First-principles data

Task: estimate the PBE0-D3(BJ) result for the gas-phase reaction Pb(NMe2) → Pb + NMe2.
Answer: Pb-L bond length in the reactant (L = leaving ligand, bound through N) 2.125 Å, Σ(Wiberg-Mayer bond orders) to the leaving ligand 1.12, relaxed force constant of the breaking bond 247 N/m, total Bader charge of the departing ligand in the reactant complex -0.47 e and bond snapping energy (electronic, unrelaxed fragments) 225 kJ mol⁻¹

Q: What does PBE0-D3(BJ) give for the gas-phase reaction Pb(NH2)2 → Pb(NH2) + NH2?
A: The Pb-L bond length in the reactant (L = leaving ligand, bound through N) is 2.120 Å, the Σ(Wiberg-Mayer bond orders) to the leaving ligand is 1.02, the relaxed force constant of the breaking bond is 211 N/m, the total Bader charge of the departing ligand in the reactant complex is -0.53 e and the bond snapping energy (electronic, unrelaxed fragments) is 288 kJ mol⁻¹.

Task: estimate the PBE0-D3(BJ) result for the gas-phase reaction Pb(NEtMe)4 → Pb(NEtMe)3 + NEtMe.
Answer: Pb-L bond length in the reactant (L = leaving ligand, bound through N) 2.171 Å, Σ(Wiberg-Mayer bond orders) to the leaving ligand 0.69, relaxed force constant of the breaking bond 169 N/m, total Bader charge of the departing ligand in the reactant complex -0.41 e and bond snapping energy (electronic, unrelaxed fragments) 149 kJ mol⁻¹